Calculated properties

compound & symmetry & case & method & formation energy [eV] \\
\hline
Rh₃NiB₂ & C2/m & neutral boron vacancy (VB) (6-fold site), 36-atom simulation cell, with respect to the elemental phases & PET-OMat-S (machine-learned potential) & 2.09 \\
ordered CaCuP₀.₅As₀.₅ & P6̄m2 & neutral copper on the calcium site (CuCa), 24-atom simulation cell, with respect to the elemental phases & r²SCAN & 3.63 \\